{"compound": "alpha-AlF3", "space_group": "R-3c", "system": "Mn on Al's site", "method": "DD-RSH-CAM", "remark": "this charge state isn't settled", "distance from the Mn atom to its nearest neighbour, F (charge +4) [Å]": 1.69, "displacement of the Mn atom from the lattice site (charge +4) [Å]": 0.20, "distance from the Mn atom to its nearest neighbour, F (charge +2) [Å]": 1.76, "displacement of the Mn atom from the lattice site (charge +2) [Å]": 0.01, "distance from the Mn atom to its nearest neighbour, F (charge +1) [Å]": 1.76, "displacement of the Mn atom from the lattice site (charge +1) [Å]": 0.00}